First-principles data

* Ta₃Mo [Fm-3m, cubic], neutral antisite Ta on the Mo sublattice (TaMo), 32-atom cell, Ta-rich: r²SCAN formation energy -0.02 eV
* ordered Mg₀.₅Cd₀.₅Se [R-3m, rhombohedral], (11-20) surface, 7.9 Å film: r²SCAN surface energy 0.62 J/m²
* TiMnSb [P4/nmm], (100) surface, 6.1 Å film: r²SCAN (remark: doubtful) work function 4.08 eV
* pyrochlore In₂Ge₂O₇, Co substituting for In (CoIn), 1 in 8: PBEsol+DMFT largest lasting moment of a d shell in the paramagnet 3.825 μB, largest instantaneous moment of a d shell 3.846 μB
* AgCuHgSiS4 [I-4], Se substituting for S, 1 in 16: PET-OMat-S+D3(BJ) (machine-learned potential) substitution energy 0.45 eV
* IrPdNi₂Si₂ [P4mm, tetragonal], Bi substituting for Si (BiSi) (next to 1 Ir, 4 Ni and 4 Pd), 1 in 8: HSE density of states within about 0.4 eV of the Fermi level 0.229 states/eV per atom
* GaAl2PAs2 [C2/m]: GGA-PBEsol density of states within about 0.4 eV of the Fermi level 0.393 states/eV per atom
* Cs₂SrCdCl₆ [Fm-3m, cubic], neutral Cl vacancy (VCl), 30-atom cell: r²SCAN net spin moment of the cell 1 μB, largest spin moment on one atom 0.267 μB
* Co₃AlSi₅ [P-1, triclinic], neutral Al vacancy (VAl), 36-atom cell: r²SCAN largest shift of a host atom 0.253 Å
* TlF [Pmmn], (010) surface, 8.9 Å film: GGA-PBEsol ionization potential 5.55 eV
* Ti2CPb [C2/m]: HSE volume 15.5 Å³ per atom
* Y₈Ni [P-62m, hexagonal], Er substituting for Y (ErY) (14-fold site), 6.25% Er: GGA-PBEsol density of states within about 0.4 eV of the Fermi level 1.468 states/eV per atom, spin polarisation near the Fermi level -15.70 %, largest spin moment on one atom 2.530 μB